Computed values

TiAl3 on Si(111)
functional: r2SCAN with HSE06 band edges
remark: this method failed its lab check
Schottky barrier to the conduction band: 0.50 eV
Schottky barrier to the valence band: 0.62 eV

Cr3Si in contact with AlGaSb2(110)
functional: r2SCAN with HSE06 band edges
remark: this method failed a lab check: a barrier's change between two contacts on one III–V crystal; this method failed a lab check: a barrier's change between two nitrides or other such compounds on Si or Ge
Schottky barrier to the conduction band: 0.33 eV
Schottky barrier to the valence band: 0.52 eV

SiO0.8N0.8/In2AsP
functional: r2SCAN with hybrid band edges
remark: a learned potential made the glass; this method failed its lab check
conduction-edge offset (SiO0.8N0.8 relative to In2AsP): 3.92 eV
valence-edge offset (barrier for holes): 1.765 eV

In impurity on a mixed (Ge,Si) site at the interface between Ti5Si3(0001) and Si0.5Ge0.5(111), 2D concentration of 1.88×10¹⁴ atoms per cm²
functional: r2SCAN meta-GGA
remark: another sort of site lies lower; the contact is strongly strained; an idealized interface; this method failed its lab check
energy change on moving the impurity from the main interface site to the Ge site in the bulk of Si0.5Ge0.5: 1.50 eV
energy change on moving the impurity from the main interface site to the Si site in the bulk of Si0.5Ge0.5: 1.42 eV
ΔE (replacing Si in Si0.5Ge0.5 atomic layer 6, with respect to the main interface site): 1.34 eV
E_rel (replacing Ge, Si0.5Ge0.5 atomic layer 3, ref. main interface site): 0.78 eV
site energy when replacing silicon in the second atomic layer of Si0.5Ge0.5, with the main interface site taken as zero: 0.00 eV
site energy when replacing germanium in the second atomic layer of Si0.5Ge0.5, with the main interface site taken as zero: 0.35 eV

P6/mmm YCo5(10-10) on Pnma Ca2Si(001)
functional: r2SCAN+rVV10
smallest cross-interface atomic separation: 2.44 angstrom
interface dipole (ID): 1.97 eV

ScAu in contact with H-terminated diamond(110)
functional: r2SCAN meta-GGA
interfacial energy: 0.33 J/m^2

HgxZn1−xTe (x = 0.125)/ZnTe heterojunction (substrate: ZnTe(001))
functional: HSE06 + spin-orbit coupling
CBM of ZnTe relative to Hg0.125Zn0.875Te: 0.273 eV
VBM of Hg0.125Zn0.875Te relative to ZnTe: 0.119 eV
theoretical Eg(Hg0.125Zn0.875Te): 1.596 eV
theoretical Eg(ZnTe): 1.989 eV

Pd(111)–TaN(11−20) (ε-TaN type) interface
functional: r2SCAN+rVV10
remark: this method failed its lab check
reversible work per unit area to separate the interface into two free surfaces: 2.49 J/m^2
W_adh (upper limit 2 × metal surface energy): 2.49 J/m^2
wetting angle θ: 71 deg

MgPSe3 on SnSe2
functional: r2SCAN+rVV10
areal binding energy: 12.09 meV/Å^2
d_interlayer: 3.582 angstrom
interfacial dipole shift: -0.064 eV

I41/amd Sn(100) on Pm-3m VTc(110)
functional: r2SCAN+rVV10
work per unit area to separate the interface into two free surfaces: 3.04 J/m^2
smallest cross-interface atomic separation: 2.72 angstrom
contact potential: -0.66 eV

IrO2(100) on top of YAg(110)
functional: r2SCAN+rVV10
work per unit area to separate the interface into two free surfaces: 4.41 J/m^2
smallest cross-interface atomic separation: 2.06 angstrom
contact potential: 2.71 eV

P63mc MoN(10-11) on Cmce BaSiN2(010)
functional: r2SCAN+rVV10
remark: this method failed a lab check: work of separation
work per unit area to separate the interface into two free surfaces: 1.20 J/m^2

Lu0.8Si0.2O1.6/GaAs
functional: dielectric-dependent PBE0
remark: a learned potential made the glass; this method failed its lab check
theoretical insulator bandgap Eg: 6.092 eV

bilayer WS2
functional: r2SCAN+rVV10
interlayer normal stiffness: 74.4 GPa/nm
shear stiffness: 24.9 GPa/nm
spacing between the closest atomic planes of the two layers: 3.136 angstrom

Pnma SrHfO3(010) on P4mm PbTiO3(100)
functional: r2SCAN+rVV10 with HSE06 band edges
VBM of SrHfO3 relative to PbTiO3: -1.22 eV
CBM of SrHfO3 relative to PbTiO3: 1.66 eV

Fm-3m TaN(100) on I-4 BPO4(100)
functional: r2SCAN+rVV10
smallest cross-interface atomic separation: 2.04 angstrom
interface dipole (ID): -1.98 eV

V5Si3 on Si(110), with segregated Bi
functional: r2SCAN with HSE06 band edges
remark: this method failed its lab check
Schottky barrier to the conduction band: 0.49 eV
Schottky barrier to the valence band: 0.63 eV

Li2Se(110) on top of Ca2SnO4(010)
functional: r2SCAN+rVV10
work per unit area to separate the interface into two free surfaces: 1.33 J/m^2
smallest cross-interface atomic separation: 1.98 angstrom
interface dipole (ID): 0.02 eV

P-3m1 SrZn2As2(0001) on Fm-3m GeTe(111)
functional: r2SCAN+rVV10
work per unit area to separate the interface into two free surfaces: 0.67 J/m^2
smallest cross-interface atomic separation: 2.83 angstrom
interface dipole (ID): 0.08 eV

NiAl(110) on top of BaSrTi2O6(100) [perovskite (110)]
functional: r2SCAN+rVV10
remark: this method failed a lab check: work of separation
work per unit area to separate the interface into two free surfaces: 1.34 J/m^2

Hg0.5Cd0.3125Mg0.1875Se/GaSb heterojunction (substrate: GaSb(110))
functional: HSE06 + spin-orbit coupling
VBM of Hg0.5Cd0.3125Mg0.1875Se relative to GaSb: -1.113 eV
theoretical Eg(Hg0.5Cd0.3125Mg0.1875Se): 0.859 eV
theoretical Eg(GaSb): 0.593 eV

Ir(001)–orthorhombic perovskite-structured NaTaO3(001) interface
functional: r2SCAN+rVV10
vertical distance across the interface: 1.59 angstrom

InP/In0.625Al0.1875Ga0.1875As heterojunction (substrate: InP(001))
functional: HSE06 + spin-orbit coupling
CBM of In0.625Al0.1875Ga0.1875As relative to InP: -0.169 eV
VBM of InP relative to In0.625Al0.1875Ga0.1875As: -0.359 eV
theoretical Eg(InP): 1.384 eV
theoretical Eg(In0.625Al0.1875Ga0.1875As): 0.856 eV

PrMg2(100) on top of BaO2(001)
functional: r2SCAN+rVV10
remark: this method failed a lab check: work of separation
work per unit area to separate the interface into two free surfaces: 5.38 J/m^2